First-principles data

Calculations on a peroxide defect (q = +2) formed by hole self-trapping in amorphous In-Zn oxide with In:Zn = 1:3 (charge +2, as a peroxide ion, with O bonded to Zn at 1.96 Å, Zn at 2.00 Å, and O bonded to Zn at 2.00 Å, Zn at 2.24 Å, In at 2.30 Å) with r2SCAN (remark: a learned potential made the glass; the holes would rather be in the valence band) yield a r(O–O) of 1.494 Å, a maximum harmonic wavenumber ν̃_max of the defect atoms, host held fixed of 849 cm^-1 and a mean QTAIM charge of those O atoms of -0.71 e.